Computed values

As measured, YSb (Fm-3m) has a bulk modulus of 66 GPa (NaCl type). At the LDA level, rock-salt yttrium monoantimonide [Fm-3m] shows a bulk modulus K of 72 GPa. At the GGA-PBEsol level, NaLiCu2Se2 [Immm] shows a lowest optical phonon frequency at Γ (imaginary shown as negative) of -28.60 cm^-1. At the EAM (force field) level, hcp elemental magnesium [P6_3/mmc] ((0001) in-plane biaxial strain of -1%) shows an elastic strain energy of 1.247 meV per atom and an avg. in-plane stress (+ = tension) of -0.874 GPa. At the LDA level, Ag3HfC [Pm-3m] shows a ρ of 11.11 g/cc, a mean nearest-neighbor separation of 2.302 Å, a unit-cell edge length a of 4.252 Å and an avg. NN distance at the Hf site (12 neighbors) of 3.006 Å. According to rigid-ion Morse (force field), MnMg3O4 [C2/m] (+0.75% uniaxial strain parallel to [001]) has an elastic strain energy of 0.401 meV per atom and a uniaxial stress (+ tensile, − compressive) of 1.733 GPa. At the GGA-PBE level, TiGeSi [Fdd2] ((001) in-plane biaxial strain of -0.8%) shows a volume of 15.0 Å³/atom. According to r²SCAN+rVV10, Zr3GeO8 [Pmmm] has an effective mass of electrons of 0.38 m0. At the r²SCAN level, RuCu9Al2 [P-3m1] shows a calculated electronic band gap of 0.00 eV. According to GGA-PBEsol, L11 CuPt [R-3m] (P = 3 GPa) has an electronic DOS in a window of about ±0.2 eV centered on the Fermi energy of 0.413 states/eV per atom, a ⟨vF⟩ of 7.568 10⁵ m/s, an intraband plasma frequency ωp (isotropic average) of 7.153 eV, a Drude ħω_p (ab-plane component) of 8.023 eV, an ωp ∥ c of 4.977 eV and a product of resistivity and electron mean free path, averaged over directions of 7.928 10⁻¹⁶ Ω m². At the GGA-PBE level, KSrFe4As4 [C2/m] shows a calculated electronic band gap of 0.00 eV. According to LDA, a two-dimensional (2D) nanosheet of MoWO6 (remark: doubtful) has a conduction band minimum below the vacuum level of 7.42 eV. According to PBE0@PBE, a two-dimensional (2D) nanosheet of indium triiodide has a calculated electronic band gap of 3.45 eV.